Calculated properties

- gas-phase reaction Fe(C5Me5)2 → Fe(C5Me5) + C5Me5: a collision-limit estimate on ωB97M-V//PBE0-D3(BJ) (remark: not checked against measurements; the functionals disagree widely) log₁₀ of the upper-bound high-pressure-limit rate coefficient in s⁻¹ at 200 °C -24.9, log₁₀ of the upper-bound high-pressure-limit rate coefficient in s⁻¹ at 300 °C -16.5, log₁₀ of the upper-bound high-pressure-limit rate coefficient in s⁻¹ at 400 °C -10.7
- amorphous In-Ga mixed oxide with a molar In-to-Ga ratio of 2:1, O atom (bonded to 1 In and 2 Ga; 3.13 Å from the defect) at an O vacancy (charge 0; the missing O was bonded to 2 In and 1 Ga; nearest metals In at 1.9 Å, In at 2.1 Å, Ga at 2.2 Å, In at 3.6 Å and In at 3.6 Å): r2SCAN meta-GGA (remark: such values missed their lab check; a learned potential made the glass; it may ionize in a larger cell) C_Q(¹⁷O) 6.11 MHz, electric-field-gradient (EFG) asymmetry η 0.45
- a 3-atom Bi cluster on bare β-Si3N4(0001), lowest form found, unreacted with the surface: r2SCAN+rVV10 (remark: this method missed its lab check; the surface is metastable, as it has a lower form) per-atom dissociation energy of the supported cluster into isolated adatoms 0.75 eV, binding energy of one atom to the rest of the adsorbed cluster, relative to an isolated adatom (positive if bound) 1.11 eV, cohesive energy per atom of the adsorbed cluster, including its bonding to the surface, vs. free atoms (positive = bound) 3.58 eV
- an O vacancy near the interface of amorphous Al2O3 on amorphous SiO2, 6.1 Å into the amorphous SiO2 from interface 1, total charge 0, reaction: among the atoms of Si-Si + H2O, a step that breaks O-H and forms Si-H: RPBE (remark: one path at one site in one model; a more direct path may be much lower; may include a change elsewhere in the stack; the top is that of the reactants' approach, before the bond breaks; the bond breaks after this top; not checked against measurements) reverse reaction barrier 2.95 eV
- Si₀.₅Ge₀.₅(100) with Si–OH and Ge–H on every dimer, alternating sides along the dimer row, C atom (in CH3; bonded to 3 H, and to Si of the surface) of reacted AlMe3 (split into C2H7AlO (with OH from the slab, with no bond to the surface) and CH3 (on Si)), coverage 0.82 per nm²: r2SCAN ΔSCF on r2SCAN+rVV10 geometries (remark: its lab check passed, but had no case like this; one random arrangement of the alloy; other products may be lower) binding energy Eb of the carbon 1s level with respect to the vacuum level of the surface without adsorbates (calibrated to one measured line) 288.54 eV
- wurtzite GaN, Sc substitutional on Ga complexed with a N interstitial, net spin 1 μB at charge +2 and 2 μB at charge +1: HSE06 hybrid DFT (remark: the carrier changes its orbital on the way; from an extrapolated curve; such barriers missed their lab check, and real ones can be far lower) classical h⁺ capture barrier (CCD curve crossing, q_initial = +1) 0.13 eV
- wurtzite-type AlN with zinc substituted on 16.7% and silicon on 16.7% of the cation sites, (0001) film at -1% biaxial strain, one quasi-random Al32Zn8Si8N48 cell, uniform polarization reversal through the layered hexagonal structure: r2SCAN meta-GGA (remark: not checked against measurements) transition-state energy for polarization switching, relative to the initial polar state 571.0 meV per formula unit, energy offset of the reversed-polarization state from the starting state, without dopant migration 0.2 meV per formula unit, Psp (half the switching charge along c) 142.2 μC/cm²
- the reaction CHCHCHCH* → CHCHCCH* + H* on Hf/N-terminated HfN(100): harmonic transition-state theory on r2SCAN+rVV10//rev-vdW-DF2 (remark: the same calculation in rev-vdW-DF2 missed its lab check on barriers) log10 of the rate constant of the forward reaction in s⁻¹ at 200 °C 1.1, log10 of the rate constant of the forward reaction in s⁻¹ at 300 °C 3.3, log10 of the rate constant of the forward reaction in s⁻¹ at 400 °C 4.8, base-10 logarithm of the per-site reverse rate constant in s⁻¹ at 300 °C and unit coverages 4.8